Calculated properties

tetragonal CaCrF4 in I4/mcm
functional: r2SCAN+U
effective mass of electrons: 4.40 m₀

Sr2GaTiO6 in Fm-3m
functional: r2SCAN
Curie temp.: 127 K
molecular-field ordering temperature: 179 K
TCW: 179 K
magnon bandwidth: 916 meV

RbBeGaBr4 in P21/m
functional: r2SCAN+rVV10 shifted to the HSE06 gap
RI at 589 nm (along b): 1.94
n(589 nm) nearly ⊥ ab: 1.99
principal refractive index at 589 nm (4° from a): 2.02

orthorhombic Mg2Au8Ga in Immm
functional: r2SCAN
Re(ε) at 633 nm: -16
imaginary part of the dielectric constant at a wavelength of 633 nm: 14